Computed values

Ca4Cs4AsPSb2 (Ama2) / B3LYP / theoretical electronic band gap: 2.6 eV
Pt2Al3 intermetallic (P-3m1), +1.2% axial strain in the [0001] direction / DFT (LDA) / theoretical electronic band gap: 0.0 eV
hafnium monosulfide (P63/mmc) / DFT-r2SCAN / theoretical electronic band gap: 0.0 eV
La2GeI2 (R-3m) / DFT-HSE06 / theoretical electronic band gap: 0.7 eV
uranium iridium silicide UIr2Si2 (I4/mmm) / DFT-r2SCAN / theoretical electronic band gap: 0.0 eV; vs measured: UIr2Si2 (CaBe2Ge2 type, P4/nmm): band gap 0 eV (a metal, no gap)
titanium niobium tin arsenide TiNbSn2As2 (P4mm) / DFT-HSE06 / theoretical electronic band gap: 0.0 eV
ordered Al0.75Ga0.25 (Pm-3m) / DFT-r2SCAN / theoretical electronic band gap: 0.0 eV
magnesium zinc oxide Mg4Zn3O7 (R-3m), ordering with R-3m symmetry, 43% of pairs unlike / DFT-r2SCAN / theoretical electronic band gap: 3.5 eV